At the HSE06 level, KAlTe₂ [P4₂/m] (biaxial ε∥ = +1.5%, (001) plane) shows an effective mass of electrons of 0.73 m_e.